DFT results

GFN1-xTB (tight binding) run on β-Ga2O3 (C2/m), -4.5% biaxial strain in the (001) plane finished: energy relative to the unstrained cell = 37.46 meV/atom, mean in-plane stress, positive in tension = -12.37 GPa
r²SCAN run on Au3PS4 (Pmn21) (remark: doubtful: it relaxed to a cell whose proportions differ from the given one's by over 8%) finished: lowest optical phonon at the zone centre (negative if imaginary) = -54.80 cm⁻¹
PBEsol run on Ru2Pt3Ag (P4/mmm) finished: density of states within about 0.2 eV of the Fermi level = 1.281 states/eV per atom, shear modulus (Hill average) = 110.0 GPa, Young's modulus (Hill average) = 288.4 GPa, elastic constant C11 = 450.2 GPa, elastic constant C12 = 144.5 GPa, elastic constant C13 = 193.0 GPa
vdW-DF2 run on GeZr4S3Se7 (P3m1) finished: energy of formation = -1.23 eV per atom